Crystal  System  Theory  Remark  Result
wurtzite AlN with Hf on 6.25% of the cation sites and compensating vacancies on 2.08% of the cation sites  (0001) film at -3% biaxial strain, one quasi-random Al44Hf3N48 cell  HSE06 on r²SCAN+rVV10 geometries  this method missed its lab check  computed band gap (counting any defect levels) 3.93 eV
Hf0.5Zr0.5O2:(Ca,Nb) in the polar Pca2₁ phase, on 6.25% and 12.5% of cation sites respectively  zero stress, one Hf13Zr13Nb4Ca2O64 SQS supercell, coherent switching, oxygen moving across the cation planes, Pbcm pathway  HSE06 on r²SCAN+rVV10 geometries  -  computed band gap (at the transition state) 4.24 eV
antipolar Pbca phase of ZrO2 with Sr substituted on 3.12% of the cation sites and 1.56% of the O sites vacant for charge compensation  Zr31SrO63 SQS supercell, one configuration, matched to the polar phase's (001) plane at -3% biaxial strain, own lowest-energy orientation  r²SCAN  not checked against measurements  computed band gap (counting any defect levels) 4.30 eV
Pca2₁ ZrO2 with 3.12% Mg on cation sites, compensated by vacancies on 1.56% of O sites  (001) film, ε_xx = ε_yy = +3%, single SQS cell (Zr31MgO63), lowest unconstrained switching pathway found, 32 f.u. switched  HSE06 on r²SCAN+rVV10 geometries  -  computed band gap (at the transition state) 5.17 eV